Calculated properties

When InAlAsSb (R3m) is calculated with PBEsol, the average DOS within approximately ±0.4 eV of the Fermi level is 0.450 states/eV per atom.
When the CdMnZnTe$_3$(010) surface (No. 44) (8.8 Å film) is calculated with PBEsol, the mean nearest-neighbour distance is 2.645 Å, the slab thickness between the outermost nuclei is 7.109 Å and the minimum interatomic distance is 2.587 Å.
When the Se$_{N}$ defect (site 2 of 6) in ScAlN$_2$ (No. 156) (1 in 18) is calculated with r2SCAN, the cell parameter a is 3.324 Å, the lattice parameter c is 16.04 Å, the average bond length at the dopant site (4 nearest neighbors) is 2.516 Å and the change in average atomic volume is 3.338 %.
When YScIn2N4 (Pmm2) is calculated with PBEsol, the average high-frequency dielectric constant is 9.332 and the long-wavelength index of refraction (isotropic average) is 3.055.
We ran PBE+D3(BJ) on Sr$_3$Zn$_6$As$_2$PSb$_3$ (No. 157) and found that its average DOS within approximately ±0.4 eV of the Fermi level is 0.058 states/eV per atom.
When the Hf$_4$AgCu(100) surface (No. 12) (22.7 Å film) is calculated with PBEsol, the surface energy is 2.8 J/m2.
We ran LDA on the CoNiGeSi$_3$(11$\bar{2}$0) surface (No. 160) (3.9 Å film) and found that its vacuum work function is 4.7 eV.
We ran r2SCAN on the ilmenite-type NaNbO$_3$(10$\bar{1}$1) surface (4.5 Å film) (remark: doubtful: it includes the strain energy of another functional's geometry) and found that its surface energy is 0.7 J/m2.
When the (11-20) surface of Al3Sb2As (P3m1) (8.6 Å film) is calculated with MACE-MPA-0 (machine-learned potential), the surface energy is 0.5 J/m2.
We ran r2SCAN on the In$_2$Ga$_3$As$_5$(010) surface (No. 8) (4.1 Å film) and found that its mean nearest-neighbour distance is 2.439 Å, its slab thickness between the outermost nuclei is 2.917 Å and its minimum interatomic distance is 2.392 Å.
When the neutral H$_{i}$ defect in cubic BaZrO$_3$ (35-atom cell, from the pure elements) is calculated with SevenNet-0 (machine-learned potential), the E$_f$ is 0.9 eV.
We ran PBE on Li$_2$AuP (No. 194) and found that its cell parameter a is 4.294 Å and its lattice parameter c is 7.795 Å.
When the PaSb$_2$(100) surface (No. 129) (4.3 Å film) is calculated with r2SCAN, the vacuum work function is 4.9 eV.
When CuSiO$_3$ (No. 8) is calculated with PBE+D3 (remark: doubtful: it includes the strain energy of another functional's geometry), the ΔE$_f$ is -1.7 eV per atom.
When the (001) surface of rock-salt YN (Fm-3m) (4.9 Å film) is calculated with LDA (remark: doubtful: it includes the strain energy of another functional's geometry), the surface energy is 1.2 J/m2.
We ran r2SCANh on HfSnW$_2$O$_{10}$ (No. 6) and found that its theoretical band gap is 2.7 eV.